Simulation summary

| Crystal | Symmetry | Theory | Result |
|---|---|---|---|
| KBiSe2 | R3m | TASK | electron effective mass 0.26 m_0 |
| trigonal Al6PAs5 | P3m1 | PET-MAD-S 1.6+D3(BJ) (machine-learned potential) | Hill shear modulus 41.36 GPa; Hill-averaged Young's modulus 104.4 GPa; stiffness matrix element C11 134.8 GPa; stiffness matrix element C12 50.15 GPa; stiffness matrix element C13 33.06 GPa; stiffness matrix element C33 156.3 GPa |